First-principles data

Formula  Space group  Functional  ΔE_f [eV/atom]
AgCr2Ga3O8  Pmna  PBE+U  -1.8